Simulation summary

Formula, Space group, System, Method, Remark, Result
α-PbO2-type TiO₂, -, "Ga_{Ti}, 12.5% Ga doping", PBEsol, -, total magnetic moment per cell 0.930 μB; largest local magnetic moment (spin contribution) 0.122 μB
Zn₃MgO₄, "P3m1, no. 156", "Fe_{Zn} (site 1 of 3), substitution level 1/12", PBE, "doubtful: the moment doesn't fit the electron count, so bands are partly filled on this k-mesh", total magnetic moment per cell 4.36 μB; largest local magnetic moment (spin contribution) 3.668 μB
TiHfS₄, "Pc, no. 7", "Cl_{S} (site 4 of 4), substitution level 1/16", optB88-vdW, "doubtful: the run may have ended in a false, metastable or unconverged electronic or spin state", total magnetic moment per cell 0.001 μB; largest local magnetic moment (spin contribution) 0.003 μB
Al₆P₅N, "P31m, no. 157", "V_{Al}⁰ (site 1 of 3), calculated in a cell of 36 atoms", PBEsol, "doubtful: the moment doesn't fit the electron count, so bands are partly filled on this k-mesh", total magnetic moment per cell 0.723 μB; largest local magnetic moment (spin contribution) 0.087 μB
Mn₂KAs₂, "I4/mmm, no. 139", "Al_{Mn}, substitution level 1/10", LDA, -, total magnetic moment per cell 3.511 μB; largest local magnetic moment (spin contribution) 3.609 μB
wurtzite GaN, P63mc, "neutral N interstitial, 36-atom cell", PBE, -, total magnetic moment per cell 1 μB; largest local magnetic moment (spin contribution) 0.238 μB
InSi2VO8, I-4m2, "neutral V-on-Si antisite (site 1 of 2), 36-atom cell", PBE+U, -, total magnetic moment per cell 1 μB; largest local magnetic moment (spin contribution) 0.728 μB
NiO, R-3m, "Ga substituting for Ni, 1 in 14", PBE, "doubtful: the moment doesn't fit the electron count, so bands are partly filled on this k-mesh", total magnetic moment per cell 1.446 μB; largest local magnetic moment (spin contribution) 1.327 μB
Mn₄NbTa, "F4̄3m, no. 216", "Mn_{Nb}⁰, calculated in a cell of 24 atoms", optB88-vdW, doubtful, total magnetic moment per cell 2.333 μB
Mg₂GeSiN₄, "P2₁, no. 4", "V_{Mg}⁰ (site 1 of 2), calculated in a cell of 32 atoms", LDA, -, total magnetic moment per cell 2 μB; largest local magnetic moment (spin contribution) 0.278 μB
AlCo₂O₄, "Imma, no. 74", "Cu_{Co} (4-fold site), substitution level 1/8", PBEsol, "doubtful: the moment doesn't fit the electron count, so bands are partly filled on this k-mesh", total magnetic moment per cell 3.249 μB; largest local magnetic moment (spin contribution) 2.443 μB
ZnK₄As₂, "R3̄m, no. 166", "V_{K}⁰ (9-fold site), calculated in a cell of 28 atoms", PBE+D3(BJ), -, total magnetic moment per cell 0.998 μB; largest local magnetic moment (spin contribution) 0.195 μB
GeSi₅C₆, "P3m1, no. 156", "Cuᵢ⁰, calculated in a cell of 48 atoms", PBEsol, doubtful, total magnetic moment per cell 0.026 μB; largest local magnetic moment (spin contribution) 0.001 μB
GeSi₃O₈, "C2, no. 5", "V_{Si}⁰ (site 2 of 2), calculated in a cell of 24 atoms", r2SCAN, -, total magnetic moment per cell 4 μB; largest local magnetic moment (spin contribution) 0.763 μB
Al₂GaScO₆, "R3, no. 146", "V_{Al}⁰ (site 1 of 2), calculated in a cell of 40 atoms", rSCAN, -, total magnetic moment per cell 3 μB; largest local magnetic moment (spin contribution) 0.502 μB
TiMgN₂, "Pnma, no. 62", "vanadium-on-Ti substitution, 25% V doping", mBJ, -, total magnetic moment per cell 1 μB; largest local magnetic moment (spin contribution) 0.794 μB
CeO₂, "I4/mmm, no. 139", "N_{O}, biaxial ε_∥ = +1.6% on (001), doping level 1/16", r2SCAN+rVV10, -, total magnetic moment per cell 1 μB; largest local magnetic moment (spin contribution) 0.541 μB
rock-salt CsCl, -, "Te_{Cl}, substitution level 1/16", PBEsol, -, total magnetic moment per cell 1 μB; largest local magnetic moment (spin contribution) 0.344 μB
LaYO3, P-3m1, "F substituting for O (next to 4 Y), 16.7% F", r2SCAN, doubtful, total magnetic moment per cell 0.225 μB; largest local magnetic moment (spin contribution) 0.033 μB
cubic TiSrO₃, "Pm3̄m, no. 221", "V_{Ti}⁰, calculated in a cell of 40 atoms", optB88-vdW, "doubtful: the moment doesn't fit the electron count, so bands are partly filled on this k-mesh", total magnetic moment per cell 3.333 μB; largest local magnetic moment (spin contribution) 0.417 μB
SnSi₄C₅, "R3m, no. 160", "B_{C} (site 1 of 5), 6.67% B doping", PBE+D3(BJ), doubtful, total magnetic moment per cell 0.117 μB; largest local magnetic moment (spin contribution) 0.040 μB
Ti₂BiNaO₆, "R3, no. 146", "V_{Bi}⁰, calculated in a cell of 40 atoms", PBEsol, -, total magnetic moment per cell 1 μB; largest local magnetic moment (spin contribution) 0.174 μB
Sc3In4GaBAl3N12, P3, "neutral In vacancy (site 3 of 4), 24-atom cell", LDA, -, total magnetic moment per cell 3 μB; largest local magnetic moment (spin contribution) 0.563 μB
Al₅InP₆, "P3m1, no. 156", "V_{P}⁰ (site 2 of 6), calculated in a cell of 48 atoms", PBE+D3(BJ), "doubtful: the moment doesn't fit the electron count, so bands are partly filled on this k-mesh", total magnetic moment per cell 0.556 μB; largest local magnetic moment (spin contribution) 0.098 μB
spinel Ga₂ZnO₄, "Fd3̄m, no. 227", "V_{Ga}⁰, calculated in a cell of 28 atoms", PBE, -, total magnetic moment per cell 3 μB; largest local magnetic moment (spin contribution) 0.368 μB
HfBaO₂S, "P4mm, no. 99", "Fe_{Hf}, substitution level 1/8", r2SCAN, -, total magnetic moment per cell 4 μB; largest local magnetic moment (spin contribution) 3.041 μB
MgZn2O3, P3m1, "N substituting for O (next to 3 Mg and 1 Zn), 8.33% N", r2SCAN, -, total magnetic moment per cell 1 μB
ZrHf₂S₃Se₃, "P3m1, no. 156", "Cl_{S} (site 3 of 3), substitution level 1/12", PBE+D3(BJ), doubtful, total magnetic moment per cell 0.273 μB; largest local magnetic moment (spin contribution) 0.042 μB
GaIn₃Te₂Se₂, "P3m1, no. 156", "V_{Ga}⁰, calculated in a cell of 32 atoms", PBE+D3(BJ), "doubtful: the moment doesn't fit the electron count, so bands are partly filled on this k-mesh", total magnetic moment per cell 0.531 μB; largest local magnetic moment (spin contribution) 0.039 μB
Al₂PSb, "Pmm2, no. 25", "Pb_{Al} (next to 3 P and 1 Sb), substitution level 1/12", PBE0, doubtful, total magnetic moment per cell 0.000 μB; largest local magnetic moment (spin contribution) 0.000 μB
ZnBaAsF, "P4/nmm, no. 129", "V_{Zn}⁰, calculated in a cell of 32 atoms", r2SCAN, "doubtful: the moment doesn't fit the electron count, so bands are partly filled on this k-mesh", total magnetic moment per cell 0.667 μB; largest local magnetic moment (spin contribution) 0.083 μB
SnC, "P6₃mc, no. 186", "Hᵢ⁰, calculated in a cell of 32 atoms", mBJ, doubtful, total magnetic moment per cell 0.000 μB; largest local magnetic moment (spin contribution) 0.000 μB